First-principles data

orthorhombic CdHg$_{2}$Zn$_{2}$Se$_{5}$ (Imm2, #44), (100) surface plane, 4.2-Å-thick slab; r2SCAN+rVV10; CBM depth below vacuum 3.84 eV
tetragonal SrMgTiPt$_{2}$ (I$\bar{4}$m2, #119), (100) surface plane, 6.4-Å-thick slab; r2SCAN meta-GGA; surface energy per unit area 1.21 J m⁻²
tetragonal ZrAuGe$_{2}$ (P4/mmm, #123), Pd atom occupying an Au lattice site ($\mathrm{Pd_{Au}}$), on 1 of 8 sublattice sites; HSE06 hybrid DFT; DOS near E$_{F}$ (about ±0.4 eV) 0.349 states/eV per atom
trigonal K$_{2}$Pb$_{2}$Ge$_{2}$O$_{7}$ (P$\bar{3}$, #147), (10$\bar{1}$0) surface plane, 10.0-Å-thick slab; r2SCAN+rVV10; CBM depth below vacuum 2.23 eV
monoclinic Ag$_{3}$PtF$_{7}$ (Cm, #8); DFT (PBEsol); theoretical largest energy gap near the Fermi level 0.985 eV; theoretical HOMO-LUMO gap 0.985 eV
tetragonal Cs$_{3}$RbSr$_{4}$Sb$_{4}$ (I4mm, #107); HSE06 hybrid DFT; harmonic average of the effective mass of holes over crystal directions 0.924 m0; G$_{H}$ 7.17 GPa; Young's modulus (Voigt–Reuss–Hill average) 18.70 GPa; energy relative to the composition-weighted average of RbSrSb and CsSrSb in their P4/nmm forms 1.123 meV/atom; VRH Poisson's ratio 0.304; polycrystalline longitudinal elastic wave velocity v$_{l}$ 2.583 km s⁻¹
cubic Bi$_{5}$S$_{8}$ (F$\bar{4}$3m, #216), neutral Bi monovacancy ($\mathrm{V_{Bi}}$) (6-fold site), 26-atom simulation cell; r2SCAN+SOC; DOS near E$_{F}$ (about ±0.4 eV) 0.549 states/eV per atom
L21 MnCo$_{2}$Al; MACE-MPA-0 (machine-learned potential); mean atomic volume 11.7 Å^3/atom
tetragonal Pd$_{2}$CoNiSn$_{8}$ (I4/mmm, #139); DFT (PBEsol); formation energy -0.30 eV atom⁻¹
C15 ScIr$_{2}$ (Fd$\bar{3}$m, #227), Lu atom occupying a Sc lattice site ($\mathrm{Lu_{Sc}}$), on 1 of 8 sublattice sites; TPSS; DOS near E$_{F}$ (about ±0.4 eV) 0.791 states/eV per atom
monoclinic Cd$_{2}$Hg$_{4}$Se$_{3}$Te$_{3}$ (Cm, #8), In atom occupying a Hg lattice site ($\mathrm{In_{Hg}}$) (next to 2 Se and 2 Te), on 1 of 12 sublattice sites; r2SCAN+SOC (remark: doubtful: it includes the strain energy of another functional's geometry); substitution energy E$_{sub}$ -0.29 eV
monoclinic Ti$_{3}$Rh$_{2}$Pt$_{2}$ (C2/m, #12); r2SCAN meta-GGA; unit cell dimension a 8.536 angstrom; b-axis lattice constant 3.891 angstrom; unit cell dimension c 6.541 angstrom
monoclinic AgP$_{3}$O$_{8}$ (C2/m, #12), (110) surface plane, 4.1-Å-thick slab; DFT (PBEsol); surface energy per unit area 0.25 J m⁻²
tetragonal V$_{5}$Se$_{4}$ (I4/m, #87); r2SCAN+SOC; DOS near E$_{F}$ (about ±0.2 eV) 0.701 states/eV per atom
orthorhombic BaCaCdAs$_{2}$ (Cmc2$_{1}$, #36); r2SCAN+rVV10; theoretical minimum direct band gap 1.130 eV
tetragonal IrRhCo$_{2}$ (I$\bar{4}$m2, #119); DFT (PBEsol); mean atomic volume 12.0 Å^3/atom
Mg$_{2}$Sc$_{2}$Zr, slab cut parallel to the (001) plane, thickness: approx. 11 Å, indexing: ordered cell, substitution: Ag for outermost Mg; vdW-DF-cx (remark: doubtful); work function 3.79 eV
CrRh2 (I41/amd); r2SCAN meta-GGA (remark: doubtful); theoretical energy band gap 0.00 eV
tetragonal HfMnIr$_{2}$Co$_{2}$Al$_{2}$ (P$\bar{4}$m2, #115), In atom occupying an Al lattice site ($\mathrm{In_{Al}}$) (8-fold site), on 1 of 8 sublattice sites; DFT (PBEsol); substitution energy E$_{sub}$ 1.88 eV
MgNi6Ga8 (R-3), neutral Ni-on-Ga antisite (11-fold site), 30-atom cell; DFT-LDA; DOS near E$_{F}$ (about ±0.4 eV) 0.450 states/eV per atom
monoclinic Ti$_{6}$PtNiSi$_{8}$ (Pm, #6), neutral Ti monovacancy ($\mathrm{V_{Ti}}$) (site 3 of 6), pure-element reservoirs, 32-atom supercell; SCAN+rVV10 (remark: doubtful: it includes the strain energy of another functional's geometry); formation energy 2.31 eV
orthorhombic Nb$_{3}$CN$_{2}$ (Immm, #71), (001) surface plane, 14.1-Å-thick slab; PET-OMat-S (machine-learned potential); surface energy per unit area 1.62 J m⁻²
Hf5ZrGa2O2 (Amm2); HSE06 hybrid DFT; mean atomic volume 16.4 Å^3/atom
triclinic Ga$_{4}$Al$_{4}$NP$_{7}$ (P1, #1), Pb atom occupying a Ga lattice site ($\mathrm{Pb_{Ga}}$) (site 3 of 4), on 1 of 8 sublattice sites; DFT-LDA (remark: doubtful: the moment doesn't fit the electron count, so bands are partly filled on this k-mesh); net spin magnetic moment per cell 0.555 μ_B; largest local magnetic moment (spin contribution) 0.128 μ_B
zinc silicate-V, Cu atom occupying a Si lattice site ($\mathrm{Cu_{Si}}$), on 1 of 4 sublattice sites; DFT (PBEsol) (remark: doubtful: the moment doesn't fit the electron count, so bands are partly filled on this k-mesh); net spin magnetic moment per cell 2.8 μ_B; largest local magnetic moment (spin contribution) 0.826 μ_B
trigonal Mg$_{2}$YAs$_{2}$ (P$\bar{3}$m1, #164), (10$\bar{1}$1) surface plane, 13.1-Å-thick slab; HSEsol; theoretical energy band gap 0.00 eV
monoclinic Ba$_{4}$GeBr$_{4}$ (C2/m, #12); PET-MAD-S 1.6 (machine-learned potential); G$_{H}$ 7.43 GPa; Young's modulus (Voigt–Reuss–Hill average) 19.27 GPa; VRH Poisson's ratio 0.296; polycrystalline longitudinal elastic wave velocity v$_{l}$ 2.552 km s⁻¹; v$_{t}$ (polycrystal) 1.373 km s⁻¹; Debye temperature (elastic) 129.2 K
FeCo$_{4}$Pt, slab cut parallel to the (10$\bar{1}$0) plane, with a thickness of about 10 Å; DFT (PBEsol); unit cell dimension a 3.986 angstrom; b-axis lattice constant 5.025 angstrom; average nearest-neighbor distance 2.325 angstrom; out-of-plane distance between the outermost atoms 8.985 angstrom
orthorhombic In$_{5}$AsSb$_{4}$ (Imm2, #44); DFT (PBEsol); mean atomic volume 33.3 Å^3/atom
AuAg8In3 (P3m1), Li substituting for Ag (site 7 of 8), 1 in 32; r2SCAN+rVV10 (remark: doubtful: it includes the strain energy of another functional's geometry); substitution energy E$_{sub}$ -0.48 eV
tetragonal Ru$_{2}$IrCuAl$_{2}$ (P4/mmm, #123); PET-MAD-S 1.6 (machine-learned potential); lowest optical-branch frequency at the BZ center (negative for an imaginary mode) 98.68 cm⁻¹
MgCdSeTe (Cc), (010) surface, 8.8 Å film; TM (remark: doubtful: it includes the strain energy of another functional's geometry); surface energy per unit area 0.37 J m⁻²